We ran r²SCAN on Mn2IrSi (space group F-43m) (remark: doubtful; without LO-TO splitting) and found that its highest-frequency Γ mode without LO–TO splitting is 275 cm^-1.
We ran GGA-PBEsol on Ga₂PtCa (space group Cmcm, orthorhombic) (remark: without LO-TO splitting) and found that its highest-frequency Γ mode without LO–TO splitting is 233 cm^-1.
We ran GGA-PBEsol on Ni3Sn2 (space group R-3m) (remark: without LO-TO splitting) and found that its highest-frequency Γ mode without LO–TO splitting is 271 cm^-1.
We ran EAM (force field) on TaCo2Ni (space group I-4m2) (remark: without LO-TO splitting) and found that its highest-frequency Γ mode without LO–TO splitting is 285 cm^-1.